When Ta substituting for Nb in TiNbGaC (P-6m2) (1 in 8) is calculated with BEEF-vdW, the density of states N(E) averaged over approximately E<sub>F</sub> ± 0.4 eV is 0.349 states/eV per atom.